* NiCu2Al (#123): r2SCAN+rVV10 E_f -0.28 eV per atom
* CdZnTe2 (P3m1): r2SCAN+rVV10 E_f -0.22 eV per atom